Compound  System  Functional  Remark  Result
vacuum-separated Hf0.5Zr0.5O2 (111) slab containing 5 cation layers and constructed from the monoclinic structure (space group P21/c)  layer-by-layer Hf/Zr alternation, 2 O-to-NH substitution(s) per surface in a 49 Å² cell  r2SCAN+rVV10  not checked against measurements  mean bond length in cation layer 1 (counted from the surface, mean of both faces) 2.128 Å; mean bond length in cation layer 2 (counted from the surface, mean of both faces) 2.135 Å; mean bond length in cation layer 3 (counted from the surface, mean of both faces) 2.132 Å
freestanding (101)-oriented rutile GeO2 (P42/mnm) film 2 cation layers thick  nothing adsorbed on either face  r2SCAN+rVV10  not checked against measurements; the film left that phase as it relaxed, and what it became depends on the search  mean bond length in cation layer 1 (counted from the surface, mean of both faces) 1.751 Å
(0001) slab in vacuum with 6 cation layers cleaved from bulk wurtzite ZnO (space group P6_3mc)  (2×2) surface cell of 36 Å², Cl⁻ added to the positive face and H⁺ to the negative face, 2 of each  r2SCAN+rVV10  not checked against measurements  mean bond length in cation layer 1 (counted from the polarization's positive face) 2.130 Å; mean bond length in cation layer 2 (counted from the polarization's positive face) 1.974 Å; mean bond length in cation layer 3 (counted from the polarization's positive face) 1.972 Å; mean bond length in cation layer 4 (counted from the polarization's positive face) 1.971 Å; mean bond length in cation layer 5 (counted from the polarization's positive face) 1.972 Å; mean bond length in cation layer 6 (counted from the polarization's positive face) 1.956 Å
freestanding (101)-oriented HfO2 thin film 8 cation layers thick, cut from the ferroelectric orthorhombic Pca2_1 phase  polar axis ∥ c, 3 O removed and 3 NH put in instead at each surface of a 36 Å² cell  r2SCAN+rVV10  not checked against measurements; it may have no barrier to the lower form; only metastable  mean bond length in cation layer 1 (counted from the polarization's positive face) 2.079 Å; mean bond length in cation layer 2 (counted from the polarization's positive face) 2.119 Å; mean bond length in cation layer 3 (counted from the polarization's positive face) 2.126 Å; mean bond length in cation layer 4 (counted from the polarization's positive face) 2.108 Å; mean bond length in cation layer 5 (counted from the polarization's positive face) 2.104 Å; mean bond length in cation layer 6 (counted from the polarization's positive face) 2.133 Å
a free-standing (01-12) film of 8 cation layers cut from α (corundum, R-3c) Al2O3  indexed on a 4.8 × 4.8 × 13.0 Å cell, with 1 × (O added as a peroxide) on each face per 24 Å² cell  r2SCAN+rVV10  not checked against measurements  mean bond length in cation layer 1 (counted from the surface, mean of both faces) 1.866 Å; mean bond length in cation layer 2 (counted from the surface, mean of both faces) 1.898 Å; mean bond length in cation layer 3 (counted from the surface, mean of both faces) 1.894 Å; mean bond length in cation layer 4 (counted from the surface, mean of both faces) 1.899 Å
freestanding (101)-oriented nonpolar Pbcn ZrO2 thin film with a thickness of 5 cation layers  indexed with a = 5.0 Å, b = 5.6 Å, c = 5.2 Å, no adsorbates  r2SCAN+rVV10  not checked against measurements; the Pbcn crystal isn't quite a minimum; the film left that phase as it relaxed, and what it became depends on the search  mean bond length in cation layer 1 (counted from the face with the higher vacuum level) 2.112 Å; mean bond length in cation layer 2 (counted from the face with the higher vacuum level) 2.125 Å; mean bond length in cation layer 3 (counted from the face with the higher vacuum level) 2.164 Å; mean bond length in cation layer 4 (counted from the face with the higher vacuum level) 2.188 Å; mean bond length in cation layer 5 (counted from the face with the higher vacuum level) 2.123 Å
a free-standing (001) film of 8 cation layers cut from β (C2/m) Ga2O3  indexed on a 12.2 × 3.0 × 5.8 Å cell, bare  r2SCAN+rVV10  not checked against measurements  mean bond length in cation layer 1 (counted from the surface, mean of both faces) 1.922 Å; mean bond length in cation layer 2 (counted from the surface, mean of both faces) 1.923 Å; mean bond length in cation layer 3 (counted from the surface, mean of both faces) 1.926 Å; mean bond length in cation layer 4 (counted from the surface, mean of both faces) 1.930 Å
freestanding (001)-oriented rutile TiO2 (P42/mnm) film 10 cation layers thick  2×2 in-plane cell, uptake of 2 NH3 per face per 84 Å²  r2SCAN+rVV10  not checked against measurements  mean bond length in cation layer 1 (counted from the surface, mean of both faces) 1.846 Å; mean bond length in cation layer 2 (counted from the surface, mean of both faces) 1.902 Å; mean bond length in cation layer 3 (counted from the surface, mean of both faces) 1.935 Å; mean bond length in cation layer 4 (counted from the surface, mean of both faces) 1.938 Å; mean bond length in cation layer 5 (counted from the surface, mean of both faces) 1.942 Å